MnPtF6(10-10) surface (R-3, no. 148), 7.6 Å thick film by r²SCAN+rVV10 (remark: not the ground state; doubtful: it includes the strain energy of another functional's geometry) -> surface energy 0.84 J/m2
Ti3Nb3Ge2Si (P-62m, no. 189) by MS-B86bl (remark: doubtful: it includes the strain energy of another functional's geometry) -> formation energy -0.64 eV/atom
Y3RhZn2 (P4/mmm, no. 123), Pt replacing Rh, substituted fraction x = 1/4 by TPSS -> density of states within about 0.4 eV of the Fermi level 0.711 states/eV per atom
SiGe (Amm2), neutral Ge interstitial, under +1.5% of biaxial strain in the (10-10) plane, 32-atom cell by GGA-PBEsol -> largest shift of a host atom 2.068 Å
Pt5Ag6 (C2/m, no. 12) by MS1 (remark: doubtful: it includes the strain energy of another functional's geometry) -> formation energy 0.03 eV/atom
EuCuSb (P63/mmc), neutral Sb-on-Cu antisite, 24-atom cell by r2SCAN meta-GGA -> net spin moment of the cell 56.13 μB, largest spin moment on one atom 6.929 μB
La3NbBi5 (P6_3/mcm, no. 193) by r2SCAN meta-GGA -> density 9.563 g/cm³, mean distance to the nearest neighbour 3.146 Å, lattice constant a 9.808 Å, lattice constant c 6.481 Å, mean distance from Nb to its 8 nearest neighbours 3.049 Å
Ti3MnFe2 (P4/mmm, no. 123), neutral Fe-on-Mn antisite defect, calculated in a cell of 24 atoms by GGA-PBEsol -> density of states within about 0.4 eV of the Fermi level 0.625 states/eV per atom, net spin moment of the cell 0.067 μB, largest spin moment on one atom 0.034 μB
Cr5B2P (Fmmm, no. 69), Mo replacing Cr (9-fold site), substituted fraction x = 1/20 by r2SCAN meta-GGA -> substitution energy 0.01 eV
Hg2Zn3Se3Te2(010) surface (Cm, no. 8), 8.5 Å thick film by Stillinger-Weber (force field) -> surface energy 0.66 J/m2
W4Ru3Co (Fmmm, no. 69) by vdW-DF2 -> computed band gap 0.00 eV
padmaite (PdBiSe) by HSE06 hybrid DFT -> computed band gap 0.00 eV [experiment: band gap = 0 eV (a metal, no gap)]
Nb3Ir (Pm-3n) by DFT-LDA -> density of states within about 0.4 eV of the Fermi level 0.790 states/eV per atom
BaPdAg2Ga4(10-10) surface (R-3m, no. 166), 6.3 Å thick film by r²SCAN+D3(BJ)-ATM -> work function 3.70 eV
L12 TaRh3, Sb replacing Ta, substituted fraction x = 1/8 by TM -> density of states within about 0.4 eV of the Fermi level 0.606 states/eV per atom
TiMoAl2 (Imm2, no. 44) by DFT-LDA (remark: doubtful: the average over energy may be far from the value at the Fermi level itself, and can even change the other way) -> density of states within about 0.2 eV of the Fermi level 0.729 states/eV per atom
K2NaLi3Ni2O4 (C222) by LDA+U -> largest spin moment on one atom 0.942 μB
Ba3In2P4 (C2/c), Ga substituting for In, 1 in 8 by HSE06 hybrid DFT -> substitution energy -0.11 eV
ordered Zr0.5Ti1.5Ge(100) surface (I4mm, no. 107), 3.7 Å thick film by GGA-PBEsol -> work function 3.78 eV
Fe4B3 (C2/c, no. 15) by r2SCAN meta-GGA (remark: doubtful: it includes the strain energy of another functional's geometry) -> formation energy -0.20 eV/atom
Ti4GaC2As(11-20) surface (P-6m2, no. 187), 4.6 Å thick film by SevenNet-0 (machine-learned potential) -> surface energy 1.94 J/m2
Fe9Co2Pt (P4/mmm, no. 123) by r2SCAN meta-GGA -> density of states within about 0.4 eV of the Fermi level 0.425 states/eV per atom, spin polarisation near the Fermi level -39.23 %, largest spin moment on one atom 2.923 μB
Zn2SnSiAs4(100) surface (I-42m, no. 121), 14.2 Å thick film by r2SCAN meta-GGA -> electron affinity 4.83 eV
HfGe2BiO8(100) surface (I-4m2, no. 119), 10.2 Å thick film by mBEEF -> density of states within about 0.2 eV of the Fermi level 0.199 states/eV per atom
TiMo3Te8 (Cm, no. 8), I replacing Te (site 1 of 4), substituted fraction x = 1/16 by DFT-LDA -> density of states within about 0.4 eV of the Fermi level 0.393 states/eV per atom
FeCoPt6Cu8 (P-1, no. 2) by r2SCAN meta-GGA -> formation energy -0.12 eV/atom
LuZn2(110) surface (Imma, no. 74), 3.7 Å thick film by HISS -> computed band gap 0.00 eV
BaSiSe3 (C2/m, no. 12), In replacing Si, substituted fraction x = 1/8 by r2SCAN meta-GGA -> substitution energy 1.30 eV
rhombohedral ScCuO2(11-20) surface, 9.6 Å thick film by r2SCAN meta-GGA -> ionization potential 4.28 eV
BiRhBr6 (C2, no. 5), ultrathin sheet, number of layers: 2 by DFT-LDA -> electron effective mass 1.71 m_e
ReO3-type titanium(III) fluoride, Mn replacing Ti, substituted fraction x = 1/8 by r2SCAN meta-GGA -> net spin moment of the cell 11 μB, largest spin moment on one atom 4.372 μB
Mg6Si2N (Fm-3m, no. 225) by PET-OMat-S (machine-learned potential) -> bulk modulus 60 GPa